Formula	System	Functional	Remark	ε(+1/0) − E$_{VBM}$ (orthorhombic Hf$_{0.5}$Zr$_{0.5}$O$_2$) [eV]
oxygen vacancy with added NH near the interface of orthorhombic Hf$_{0.5}$Zr$_{0.5}$O$_2$(100) on amorphous SiO$_2$	in o-Hf$_{0.5}$Zr$_{0.5}$O$_2$, 0.3 Å away from interface 1	TASK	one site in one model; a metastable level in HSE06; the same calculation in HSE06 missed its lab check	0.27